AlH3(N(CH3)3) adsorbed on IrAl(110) terminated by both Al and Ir, precovered with 2.9 CH2CHCH2 per square nanometre (surface cell area 1.02 nm²) was studied in RPBE//rev-vdW-DF2 (remark: the same calculation in rev-vdW-DF2 missed its lab check on clean surfaces; a bond is so stretched that an adsorbate may be little more than its pieces), where its ΔE_ads (negative for stable adsorption) equals -1.51 eV.
Within r²SCAN, vacancy-mediated Ag diffusion in RuTi (space group Pm-3m) (substituting for Ti, as a complex with a vacant Ti site) is found to have a Bader charge on Ag at the saddle point of -0.33 e, an Ag magnetic moment at the saddle point of 0 μB, a relaxation volume at the saddle point of 1.5 Å³, a d_min(Ag-Ru) at the TS of 2.73 angstrom and a d_min(Ag-Ti) at the TS of 2.97 angstrom.
CH3N(CH3)CH2C(CH3)O adsorbed on Al/Ni-terminated NiAl(110) precovered with 2.4 dmap per nm² (1.64 nm² cell, dmap: 1-dimethylamino-2-propoxide) was studied in optB88-vdW//rev-vdW-DF2 (remark: the same calculation in rev-vdW-DF2 missed its lab check on clean surfaces; the layer has a lower arrangement that the search missed; the clean surface's cell may differ in width; it binds differently on the clean surface), where its shift in adsorption energy vs. the clean surface (positive if weaker) equals 0.98 eV.
Cl on Se's site next to O on Se's site in 2H-WSe2 (space group P63/mmc) (2H polytype, at the measured lattice, charge +1, C3v symmetry, local vibrational mode: the 4th highest of 4, mostly of atoms other than the defect's O and Cl, in a phonon gap) was studied in r²SCAN (remark: its lab check passed, but had no case like this), where its mode frequency (harmonic) equals 160 cm-1.
Within r²SCAN on r²SCAN+rVV10 geometries, 2H-WS2 (P63/mmc) with a substitutional Mn_W density of 7.7×10²⁰ cm⁻³ (4.17% of the W sublattice) (3D bulk layered phase, charge-neutral ordered dopants, undoped r2SCAN+rVV10 cell, mm2 dopant site, no spin-orbit) (remark: not checked against measurements; another form is close in energy, and other methods may prefer it; one dopant per cell can't show mixed charge states) is found to have a free carriers per dopant in the host bands of 0.00.
A Ga atom (neighbours O at 1.89, 1.90, 1.97 and 1.99 Å; H at 1.70 Å; nearest metal Zn at 2.76 Å; 1.7 Å from the defect) at an O vacancy with one H 2.4 Å away (charge -1; as H on metal; the missing O was bonded to 3 Ga; the metals nearest to the vacant site are Ga at 1.5 Å, Ga at 1.7 Å, Ga at 2.1 Å, Ga at 3.1 Å and Zn at 3.4 Å) in a-Ga-Zn-O (cation ratio Ga:Zn = 5:1) was studied in r²SCAN (remark: not checked against measurements; a learned potential made the glass; metals trap two of the electrons; without the cell's charged background, about 0.2 eV higher per unit of positive charge; with the core hole its sign may differ), where its initial-state Ga 1s core-level shift (CLS) from the mean Ga binding energy in the defect-free film equals 0.07 eV and its initial-state contribution to the Ga 1s binding energy shift, referenced to the same atom with no defect present equals 0.03 eV.
Within HSE06 on r²SCAN geometries, a Ga atom (bonded to 5 O at 1.88 to 2.06 Å) in a-In-Ga-O (cation ratio In:Ga = 1:1) (quenched, defect-free, sample ID 8) (remark: such values missed their lab check; a learned potential made the glass; the sign means little, as η is near 1) is found to have a nuclear quadrupole coupling constant C_Q of ⁷¹Ga of -16.5 MHz.
Within PBEsol on rescaled r²SCAN geometries, one additional Cl atom incorporated in an amorphous Ti42Si8N50 matrix (in one cell, at the most stable site, with nearby atoms Ti 2.45, Ti 2.50, Ti 2.56, Ti 2.60, N 2.78, Si 2.81 Å away, without zero-point energy) (remark: not checked against measurements; a most stable site has a host atom moved to another place, and a lower one may have been missed; a learned potential made the glass) is found to have an E_sol (most stable site, per atom, vs. Cl2 gas) of -1.94 eV.
Within r²SCAN, a substitutional Au impurity at the Ge site in hexagonal germanium dioxide (remark: the spin is unsure) is found to have a no. of unpaired electrons for defect charge +4 of 3, a no. of unpaired electrons for defect charge +3 of 2, a no. of unpaired electrons for defect charge 0 of 1, a no. of unpaired electrons for defect charge -1 of 0.0, a no. of unpaired electrons for defect charge -3 of 0.0 and a m_loc(Au), q = +4, PAW-sphere projection of 0.21 μB.
bcc Mo Σ3 (111)[1-10] symmetric tilt grain boundary containing Be solute (most stable solute configuration, Γ = 1/0.69 atoms/nm²) was studied in r²SCAN, where its minimum Be-Mo distance from the solute equals 2.21 angstrom, its net Bader charge of the Be solute equals 1.08 e and its V_Vor(Be solute) equals 12.6 Å³.
Within PBE0-D3(BJ)//ωB97X-D3(BJ), the gas-phase dissociative ionization e⁻ + Co(CO)(NO)(NMe3) → Co(CO)(NO)⁺ + NMe3 + 2 e⁻ (remark: not checked against measurements) is found to have a 0 K thermochemical threshold energy of 8.69 eV.
A substitutional Si impurity at the N site in divanadium nitride (space group P-31m) (most favorable crystallographically distinct site) was studied in RPBE on r²SCAN geometries (remark: not checked against measurements), where its solution energy of Si relative to bulk Si and N2 equals 4.78 eV.
Within r²SCAN, Fe on Mo's site in MoC (space group P-6m2) (remark: not checked against measurements) is found to have a defect formation energy of dissolved Fe, chemical potentials fixed by bulk Fe and bulk Mo of 2.34 eV.
Within ωB97M-V/SMD//B3LYP-D4, the second transition state for cleavage of the Si–O bond in the SiO2 cluster model SiF3-OSiH3 by OH⁻ in water (no further explicit waters, etchant at 1 mol/L, associative path; at this point: Si-O breaks and H transfer) is found to have a Si–O(leaving group) Wiberg bond index of 0.13, an IAO atomic charge at the Si centre of 2.09 e and a leaving O atom charge (IAO) of -1.12 e.
A Ga atom (neighbours O at 1.84, 1.88, 1.94 and 1.94 Å; nearest metal Ga at 3.17 Å; 1.95 Å from the defect) at an O vacancy (charge +2; the missing O was bonded to 2 Ga and 2 Zn; nearest metals Ga at 2.0 Å, Zn at 2.4 Å, Ga at 2.8 Å, Zn at 2.9 Å and Zn at 3.3 Å) in amorphous In-Ga-Zn-O (In:Ga:Zn = 1:4:1) was studied in LAK on r²SCAN geometries (remark: such values missed their lab check; a learned potential made the glass), where its nuclear quadrupole coupling constant C_Q of ⁷¹Ga equals 41.9 MHz and its electric field gradient asymmetry parameter equals 0.17.
Within rev-vdW-DF2 with HSE06 band edges, a substitutional Sn impurity at the In site in ordered In0.25Al0.75P (space group P-43m) (ordered alloy, elemental reference states for all atomic chemical potentials) (remark: not checked against measurements) is found to have an energy of defect formation with the Fermi level at the gap centre of 0.42 eV and a q minimizing the formation energy E_f(q) at EF = Eg/2 above the VBM of 1 e.
A Ti atom (bonded to 3 N at 2.00 to 2.09 Å, 1 F at 2.12 Å and 1 O at 2.19 Å; bonded to the added F; in the electrode's outer plane that the polarization points away from) at interstitial F (2.1 Å into the orthorhombic Hf0.5Zr0.5O2 from the electrode's outer plane that the polarization points away from) in a stack of orthorhombic Hf0.5Zr0.5O2 between TiN(111) electrodes with 5.6 more O per nm² was studied in r²SCAN ΔSCF (remark: atoms' shifts narrowly missed their lab check; one small model of the interface; the oxide has a head-to-head domain wall), where its Ti 2p binding energy shift with respect to the same atom without the defect equals -0.12 eV.
Within RPBE//r²SCAN+rVV10, the reaction PH* → P* + H* (decomposition of an adsorbed fragment; the group's H moves to a surface Ge atom that is two bonds from its site) bridging the two atoms of one dimer (Ge and Ge) on otherwise clean Ge(001)-2×1 (2.56 nm² cell) (remark: not checked against measurements; other bonds change too; the surface rearranged as it relaxed) is found to have a reaction energy (ΔE_rxn) of 0.60 eV.
Within r²SCAN+rVV10, GaN(0001), with OH on three in four of the top Ga atoms and H2O on the rest, after adsorbing 1.0 HF per nm² (1.05 nm² cell) (remark: a rebuilt layer, which a real surface needn't reach; from a provisional projection; the polar slab has an unscreened field; the starting surface has a lower form) is found to have an initial-state average ICOHP of the back bonds to Ga left unbroken, for surface N that gains 1 added H neighbours of -5.79 eV and a bond-averaged ICOHP for intact back bonds from surface N with 1 added H to neighboring Ga, after modification of -5.60 eV.
A substitutional Be impurity at the Ga site in beta-gallium oxide (1 × 10²⁰ defects per cm³ on tetrahedral gallium sites, each of charge +1, excluding scattering by free electrons and holes, mean over crystal directions) was studied in PBEsol (partly with r²SCAN force constants) + T-matrix and Boltzmann transport (remark: the same calculation in r2SCAN missed its lab check on dopants that give free carriers), where its lattice thermal conductivity κL at 300 K in the mass-only approximation for defect scattering equals 16.2 W m-1 K-1.
Au on Ga's site in zinc-blende GaP (space group F-43m) (charge -1, spin 1/2, about Cs symmetry, nucleus: P with 4 Ga at 2.36 to 2.38 Å, 3.85 Å from the atom with the most spin, mean of 2 alike) was studied in PBEsol on HSE06 geometries, where its spin-up minus spin-down electron count in the atom's Voronoi cell equals 0.034 electrons.
the complex of RuOF3I with AlFI2 formed when RuOF4 and AlI3 exchange ligands in the gas phase (in the singlet electronic state) was studied in PBE0-D3(BJ)//ωB97X-D3(BJ) (remark: not checked against measurements), where its ΔH_298 with respect to the isolated reactants equals -204.2 kJ mol⁻¹.
Within PBE0-D3(BJ)/SMD//B3LYP-D4, the aqueous-phase Si-C oxidation of Si(OH)F2-CH2SiH3 (cluster model of either SiC or SiCO) by H2SO5 (3 additional explicit water molecules, 1 M preassociated etchant, stepwise oxidation) (remark: this method missed its lab check) is found to have a largest free energy barrier at 25 °C measured from the reactants or any preceding minimum of 118.7 kJ mol⁻¹ and a per-bond log10 TST rate (rate in s⁻¹) for 1 M preassociated etchant at T = 25 °C of -8.0.
Within LC-ωPBE-D3(BJ)/SMD//B3LYP-D4, oxidation of the Si-H bond of Si(OSiH3)(SiH3)2-H by H2O2 in aqueous NH3-containing solution, Si(OSiH3)(SiH3)2-H modelling native SiOx on Si (3 additional explicit water molecules, 1 M preassociated etchant, stepwise oxidation) (remark: this method missed its lab check; the change with temperature is unreliable) is found to have a per-bond log10 TST rate (rate in s⁻¹) for 1 M preassociated etchant at T = 80 °C of -3.9.
the aqueous-phase F⁻ attack that cleaves the Si–N bond of the SiN_x model cluster SiF3-N(SiH3)2 (extra explicit waters: 6, etchant: 1 M, mechanism: associative) was studied in r²SCAN-D4/SMD//B3LYP-D4 (remark: this method missed its lab check), where its ΔG_TS4 relative to the sum of the isolated reactants (Si-N scission, T = 25 °C) equals -35.4 kJ mol⁻¹ and its free energy of the product complex with respect to the isolated reactants at 25 °C equals -64.1 kJ mol⁻¹.
cobalt monosilicide (space group P2_13) (B20 structure, tension along [110], transverse stresses relaxed) was studied in r²SCAN, where its smallest Christoffel matrix eigenvalue ρv² over all directions at 12.5% tensile strain equals 22.5 GPa.
Within r²SCAN, an extra He atom in amorphous Ti35Al15N50 (in one cell, at the highest saddle of the easiest endless path, with nearby atoms N 1.95, N 2.04, Ti 2.18, Ti 2.27, Ti 2.60 Å away) (remark: a learned potential made the glass) is found to have a He imaginary frequency, lowest of 3 modes, frozen-host approximation of 154 cm-1, a second-highest of the three vibrational frequencies of He in the frozen host of 277 cm-1 and a vibration frequency of the stiffest of the three helium modes in a static host of 955 cm-1.
An N atom (in C12H29N3Ta; bonded to C and Ta, and to Hf of the surface) of the adsorbed product of the step O-H* + Ta(NtBu)(NEt2)3 → O-Ta(NtBu)(NEt2)2* + HNEt2 on hydroxylated monoclinic HfO2(-111), with 2.3 terminal OH and 2.3 bridging OH per nm² (coverage 0.76 per nm²) was studied in PBEsol ΔSCF on r²SCAN+rVV10 geometries (remark: its lab check passed, but had no case like this; the product may have lower forms), where its BE(N 1s) relative to E_vac of the surface prior to adsorption (single-line experimental calibration) equals 401.65 eV.
Within ωB97M-V//r²SCAN+rVV10 with a CCSD(T) cluster correction, the etch step (*NH)(*O)2SiF + HF(g) + NH3(g) → (*O)2SiF2···*NH2 + NH3(g) (HF adding across the Si-N back bond, with NH3 as the proton's relay; NH in place of one of the site's O neighbours) on OH-covered SiO2 (101) surface (α-cristobalite model) with 4.9 (Si-O)3Si-OH groups per nm² (1.63 nm² surface cell) (remark: not checked against measurements; a proton is already shared or passed in the adsorbed state) is found to have a total co-adsorption energy of the two molecules in the initial state, negative for binding of -1.28 eV.
Within r²SCAN-D4//ωB97X-D3(BJ), gaseous Cr(CO)5(PF3) (name: pentacarbonyl(trifluorophosphine)chromium) (remark: not checked against measurements; the double hybrid and the other functionals disagree) is found to have a vertical IE of 8.89 eV and an IE_ad of 8.56 eV.
An O atom (bonded to 2 Ga and 1 Zn; to 2 Ga and 2 Zn without the defect; 3.46 Å from the defect) at interstitial H (charge -1; as H on metal; nearest metals Ga at 1.5 Å, Ga at 3.3 Å, Zn at 3.3 Å, Ga at 3.3 Å and Ga at 3.4 Å) in a-Ga-Zn-O (cation ratio Ga:Zn = 2:1) was studied in r²SCAN (remark: not checked against measurements; a learned potential made the glass; usually not the lowest form at this charge; includes a lasting rearrangement of the glass; without the cell's charged background, about 0.2 eV higher per unit of positive charge; with the core hole its sign may differ), where its initial-state O 1s core-level shift (CLS) from the mean O binding energy in the defect-free film equals 0.03 eV and its initial-state contribution to the O 1s binding energy shift, referenced to the same atom with no defect present equals -0.30 eV.
Within binary-encounter-Bethe (BEB) theory on G0W0 levels//ωB97X-D3(BJ), gaseous GaBr3(PMe3) (name: tribromo(trimethylphosphine)gallium) (remark: not checked against measurements) is found to have a ⟨σ_ion v⟩ for Maxwellian electrons at kT_e = 2 eV of 1e-15 m³/s, a ⟨σ_ion v⟩ for Maxwellian electrons at kT_e = 3 eV of 7.9e-15 m³/s, a ⟨σ_ion v⟩ for Maxwellian electrons at kT_e = 5 eV of 4.8e-14 m³/s and a ⟨σ_ion v⟩ for Maxwellian electrons at kT_e = 10 eV of 2.3e-13 m³/s.